DFT results

compound & space group & case & method & remark & result \\
\hline
hexagonal La2O3 & P-3m1 & interstitial O next to interstitial O, charge -1, spin 1/2, about C1 symmetry, nucleus: O with 4 La at 2.34 to 2.42 Å and 1 O at 2.49 Å, 2.49 Å from the atom with the most spin & DD-PBE0 on HSE06 geometries & this charge is never the stable one & isotropic hyperfine parameter a for ¹⁷O -18.7 MHz; uniaxial hyperfine constant b of the oxygen-17 nucleus (A∥ = a + 2b) -16.7 MHz; ¹⁷O nuclear quadrupole coupling e²Qq/h -0.63 MHz; atomic spin population (Voronoi partitioning) 0.095 electrons \\
reactant complex of the gas-phase abstraction Al(CH3CH(CH3)O)(CH3)2 + F → Al(CH3CH(CH3)O)(CH2)(CH3) + HF & - & S = 1/2 & PW6B95-D3(BJ)//ωB97X-D3(BJ) & not checked against measurements & relative enthalpy at 298 K (vs. separated reactants) -349.4 kJ/mol \\
Mo & Im-3m & randomly placed Cu atoms on Mo sites, 3.0 per 100 lattice sites & PBEsol & - & D$_{calc}$ 10.4 g cm⁻³; volumetric strain with respect to the ideal crystal with an equal number of sites (error bar of at least 0.5 percentage points) -0.6 % \\
amorphous SiO$_2$ with 4.1 OH/nm² & - & band of the antisymmetric Si-O stretch of OH bonded to Si (mixed with the bend of OH bonded to Si; Si-O stretch of OH bonded to Si; one mode per cell), cell area 1.5 nm² & rev-vdW-DF2 & one small patch, and a learned potential made the glass & mean bond distance of the stretching bonds 1.616 Å \\
amorphous In-Ga-Zn oxide (In:Ga:Zn = 1:1:2) & - & O atom (bonded to 1 In and 3 Zn; 2.95 Å from the defect) at interstitial H (charge -1; as H on metal; nearest metals Zn at 1.8 Å, Zn at 1.8 Å, Zn at 2.5 Å, Zn at 2.7 Å and In at 3.0 Å) & r²SCAN & such values missed their lab check; a learned potential made the glass; usually not the lowest form at this charge & ¹⁷O NMR quadrupolar coupling parameter C_Q 3.07 MHz; quadrupole asymmetry parameter η 0.27 \\
amorphous InGaZnO$_4$ with 6.9 OH/nm² & - & band of the twist of CH2 bonded to C and N (mixed with the rock of CH3 bonded to C; the lower in wavenumber of 2 such; one mode per cell) at the reacting site before the step O-H* + O-SiH2(NEt2)* → (O)2SiH2* + HNEt2 (earlier: SiH2(NEt2)2 binds at O-H and loses NEt2 as HNEt2), cell area 1.2 nm² & r²SCAN+rVV10 & one small patch, and a learned potential made the glass & weight of the assigned motion in the band 78 % \\
shorted thin-film capacitor of wurtzite-structured Al$_{0.67}$Sc$_{0.33}$N(0001) with Ti-terminated TiN(111) as top and bottom electrodes & - & 8 cation planes thick, ordered alloy with zigzag chains of the rarer cation, rock-salt TiN strained to fit the film, abrupt single-domain model, with 1/3 H added for each outermost cation at its top interface, polarized toward the top interface, planes counted from the interface that the polarization points away from & r²SCAN+rVV10 & not checked against measurements; the electrode is strained by up to 5.6% & polar cation–anion off-centring along the film normal in cation layer 7 0.52 Å; polar cation–anion off-centring along the film normal in cation layer 8 0.56 Å \\
Hf$_{0.5}$Zr$_{0.5}$O$_2$ (polar orthorhombic, No. 29) doped with Ba and W on 6.25% and 6.25% of the cation sites respectively & - & zero pressure, single Hf$_{14}$Zr$_{14}$Ba$_2$W$_2$O$_{64}$ SQS realization, uniform (no nucleation or domain walls) switching via Pbcm with through-plane O displacement past the cations & PBEsol & not checked against measurements & polarization switching barrier 115.6 meV per formula unit; energy difference between the reversed and initial states at fixed dopant positions 1.1 meV per formula unit; half the switched polarization along c 77.5 μC/cm2 \\
bixbyite indium oxide & Ia$\bar{3}$, no. 206 & Mg-for-In substitution paired with a Zn-for-In substitution (MgIn–ZnIn), charge 0, on the In site with 6 O at 2.13 to 2.23 Å, atom: O with 1 O at 1.52 Å, 1 Mg at 2.05 Å and 2 In at 2.37 to 2.39 Å, 2.1 Å from the defect & r²SCAN & - & ground-state Bader charge of O -0.76 e; change in O Bader charge relative to the perfect crystal 0.53 e \\
wurtzite gallium nitride & P6$_3$mc, no. 186 & Ca-for-Ga substitution paired with a Ga vacancy defect (CaGa–VGa), M$_{tot}$ = 2 μ_B at q = -2, M$_{tot}$ = 1 μ_B at q = -3 & HISS & one charge is never the lowest (negative U); the pair isn't bound at some charges; this method missed its lab check & ε(2-/3-) − E$_v$ 2.48 eV; E$_c$ − ε(2-/3-) 1.58 eV \\
amorphous indium-gallium oxide (1:5 In:Ga) & - & Ga atom (bonded to 4 O at 1.78 to 1.94 Å), pristine structure from quench run 6 & r²SCAN with semicore states & such values missed their lab check; a learned potential made the glass; the sign means little, as η is near 1 & C_Q(⁷¹Ga) -18.8 MHz \\
wurtzite AlN & P63mc & Hf on Al's site next to Ti on Al's site, charge 0, spin 1, about C1 symmetry, nucleus: Hf with 4 N at 2.02 to 2.09 Å, part of the defect, 2.91 Å from the atom with the most spin & DD-PBE0 on HSE06 geometries & hardly checked against measurements for such a metal; the isotropic part lacks core polarization & A$_{iso}$(¹⁷⁷Hf) 22.1 MHz; ¹⁷⁷Hf dipolar HFC A$_{dip}$ (A∥ = A$_{iso}$ + 2A_dip) 11.1 MHz \\
model 2 of the a-SiO$_2$/a-InGaZnO$_4$ interface with a nearby oxygen vacancy & - & 0.5 Å from interface 1 on the amorphous InGaZnO$_4$ side & r²SCAN & one site in one model; one charge is only metastable; includes a wider rearrangement of the stack; the carrier is trapped on other atoms nearby; the same calculation in HSE06 missed its lab check & defect level (0/-1) above E$_V$ of a-InGaZnO$_4$ 2.94 eV \\
GaAlAs2 (P-4m2) with Zn on 6.25% of the Ga sites (6.8×10²⁰ cm⁻³) & - & ordered alloy, periodic array of neutral dopants, at the undoped r2SCAN lattice, no spin-orbit coupling & TASK on r²SCAN geometries & not checked against measurements & free-hole count per dopant 1 \\
TS of the ligand exchange SiH$_2$I$_2$(g) + SiCl$_4$(g) → SiHClI$_2$(g) + SiHCl$_3$(g) & - & singlet pathway & ωB97X-D3(BJ) & - & breaking silicon–hydrogen bond distance 1.71 Å; Mayer bond index of the breaking Si···H bond 0.39; breaking silicon–chlorine bond distance 2.28 Å; Mayer bond index of the breaking Si···Cl bond 0.68; Si···Cl separation in the nascent bond 2.23 Å; Mayer bond order (MBO) of the Si–Cl bond being formed 0.74 \\
OH⁻-mediated Ga–N bond scission in the GaN model cluster GaCl$_2$(H$_2$O)-NHGa(OH)$_2$(H$_2$O) in water & - & 3 more waters included explicitly, 1 mol dm⁻³ etchant, proceeds by hydrolysis & LC-ωPBE-D3(BJ)/SMD//B3LYP-D4 & this method missed its lab check; includes the metal's uptake of water; the metal may hold too few waters; forms with a further bridge, which can be much lower, were left out & ΔG$_{RC}$ relative to isolated reactants (T = 25 °C) -50.7 kJ/mol; G(TS) − ΣG(isolated reactants) for Ga–N bond cleavage at 25 °C 13.9 kJ/mol; Gibbs free energy of the product complex relative to the separated reactants at 25 °C -59.6 kJ/mol \\